At the LAK on r2SCAN geometries level, a Ga atom (bonded to 4 O; 3.35 Å from the defect) (the higher in coupling of 2 such) at interstitial H (charge -1; as H on metal; nearest metals Ga at 1.8 Å, In at 1.9 Å, Ga at 3.1 Å, Ga at 3.3 Å and Ga at 3.3 Å) in amorphous phase of In-Ga-Zn-O with 1:3:2 cation stoichiometry (remark: such values missed their lab check; a learned potential made the glass; usually not the lowest form at this charge; includes a lasting rearrangement of the glass) shows a gallium-71 quadrupolar coupling C_Q of 13.9 MHz.
At the PBEsol on rescaled r2SCAN geometries level, Cl at a vacancy trap on the Si sublattice of molybdenum disilicide (MoSi$_{2}$) (#139) (remark: not checked against measurements) shows a log10 of the vacancy concentration per host atom required to trap 50% of the Cl at 100 °C of -92.3, a log10 of the vacancy concentration per host atom required to trap 50% of the Cl at 400 °C of -51.3 and a log10 of the vacancy concentration per host atom required to trap 50% of the Cl at 800 °C of -32.3.
At the r²SCAN level, interstitial H in amorphous In-Si-O with an In/Si atomic ratio of 5/1 (q = -1, H–In = 1.81 and 2.27 Å, nearest O at 2.47 Å from H) (remark: a learned potential made the glass; this method's wavenumbers just missed their lab check) shows a largest harmonic wavenumber of the hydrogen vibrations of 1559 cm-1 and a Bader charge of the hydrogen atom of -0.44 e.
At the r²SCAN level, interfacial Ge in the Cu(111)/Ti-TiN(111) coincidence interface (Ti-terminated TiN) (solute coverage 1 atom per 0.66 nm², 4:3 coincidence cell, 30° rotation, TiN strained -2.4% and -2.4%) (remark: not checked against measurements; an idealized interface, with no sites tried inside the TiN) shows a solute segregation energy to the lowest-energy site from a substitutional site in bulk Cu (negative if bound) of -0.57 eV.